First-principles data

rearranged form of amorphous Al2O3 with F, one impact of a neutral 50 eV Ar atom, incident along the normal, aimed at a point 0.1 Å from the middle of the widest gap between the top atoms, on a line that passes 0.39 Å from Al 1.4 Å below the top and 1.55 Å from O 0.9 Å below the top, slab at 0 K / r²SCAN molecular dynamics (remark: not checked against measurements; the slab is thin for this impact; one trajectory, not a mean; a learned potential made the glass) / kinetic energy of the reflected Ar 1.97 eV / share of its energy that the reflected Ar keeps 3.9 % / exit angle of the reflected Ar (from the normal) 7 degrees / scattering angle of the reflected Ar (from its incident direction) 173 degrees
β-Si3N4 (0001) face with 6.0 NH2/nm² plus 6.0 NH/nm², after 4.0/nm² of the NH2 were swapped for Cl, one impact of a neutral 25 eV Ar atom, incident along the normal, on a line that passes 1.45 Å from Cl 0.3 Å above the top and 1.65 Å from H 0.8 Å below the top, slab at 0 K / r²SCAN molecular dynamics (remark: not checked against measurements; one trajectory, not a mean) / kinetic energy of the reflected Ar 2.12 eV / share of its energy that the reflected Ar keeps 8.5 % / exit angle of the reflected Ar (from the normal) 17 degrees / scattering angle of the reflected Ar (from its incident direction) 163 degrees
fluorinated monoclinic HfO2(-111), with 18.3 F per nm², one impact of a neutral 35 eV Ar atom, incident along the normal, aimed at a point 0.1 Å from the highest atom, which is F, on a line that passes 0.08 Å from F 1.8 Å above the top and 0.69 Å from Hf at the top, slab at 0 K / r²SCAN molecular dynamics (remark: not checked against measurements; the total energy wasn't well conserved; one trajectory, not a mean) / kinetic energy of the reflected Ar 0.22 eV / share of its energy that the reflected Ar keeps 0.6 % / kinetic energy of the F ejected from the front 4.42 eV
SiO2 α-cristobalite (101) surface with 4.9 Si–H/nm², one impact of a neutral 25 eV Ar atom, incident along the normal, aimed at a point 0.1 Å from the highest Si atom, on a line that passes 0.68 Å from H 1.3 Å above the top and 0.10 Å from Si at the top, slab at 0 K / r²SCAN molecular dynamics (remark: not checked against measurements; the total energy wasn't well conserved; one trajectory, not a mean) / kinetic energy of the reflected Ar 1.22 eV / share of its energy that the reflected Ar keeps 4.9 %
bare Si(100)-p(2×2) surface with asymmetric dimers, one impact of a neutral 50 eV Ar atom, incident at 55° from the normal, on a line that passes 1.52 Å from Si 0.7 Å below the top and 1.34 Å from Si 1.4 Å below the top, slab at 0 K / r²SCAN molecular dynamics (remark: not checked against measurements; one trajectory, not a mean) / kinetic energy of the reflected Ar 1.06 eV / share of its energy that the reflected Ar keeps 2.1 % / kinetic energy of the Si ejected from the front 19.02 eV / exit angle of the Si ejected from the front (from the normal) 59 degrees / exit angle of the reflected Ar (from the normal) 32 degrees / scattering angle of the reflected Ar (from its incident direction) 93 degrees
Cl/Si0.5Ge0.5(100)-(2×1) at a coverage of 1 Cl per dimer atom, one impact of a neutral 35 eV Ar atom, incident along the normal, aimed at a point 0.1 Å from the highest atom, which is Cl, on a line that passes 0.10 Å from Cl 2.0 Å above the top and 0.75 Å from Ge at the top, slab at 0 K / r²SCAN molecular dynamics (remark: not checked against measurements; one trajectory, not a mean) / kinetic energy of the reflected Ar 1.54 eV / share of its energy that the reflected Ar keeps 4.4 % / exit angle of the reflected Ar (from the normal) 34 degrees / scattering angle of the reflected Ar (from its incident direction) 146 degrees